| formula | space group | system | theory | remark | isotropic ²⁷Al hyperfine coupling a [MHz] | axial ²⁷Al hyperfine coupling b (A∥ = a + 2b) [MHz] |
|---|---|---|---|---|---|---|
| corundum (Al2O3) | - | pair made of germanium replacing aluminum and a missing oxygen atom, charge -2, spin 1/2, about C1 symmetry, nucleus: Al with 5 O at 1.87 to 2.05 Å, 2.34 Å from the atom with the most spin | HSE06 | the isotropic part lacks core polarization | 38.0 | 4.03 |
| wurtzite AlN | P63mc | vacancy of Al next to a vacancy of N, charge +3, spin 3/2, about Cs symmetry, nucleus: Al with 4 N at 1.87 to 1.88 Å, 1.88 Å from the atom with the most spin, mean of 2 alike | PBEsol on HSE06 geometries | a state with opposed spins is lower; the ground state is unsure; the isotropic part lacks core polarization | -8.61 | 0.41 |